Calculated properties

| compound | functional | remark | separation work [J/m^2] |
|---|---|---|---|
| Fm-3m Au(111) on I41/amd YPO4(110) | r2SCAN+rVV10 | this method failed a lab check: work of separation | 0.577 |